DFT results

| Crystal | Symmetry | Method | Result |
|---|---|---|---|
| Ti2Co2IrPtZn2 | P-4m2 | r2SCAN | mean Bader charge (Ti) 1.51 e; mean Bader charge (Co) -0.21 e; mean Bader charge (Ir) -1.62 e; mean Bader charge (Pt) -1.56 e; mean Bader charge (Zn) 0.28 e |
| Au4Al2Sn | R-3m | r2SCAN | mean Bader charge (Au) -1.11 e; mean Bader charge (Al) 1.92 e; mean Bader charge (Sn) 0.59 e |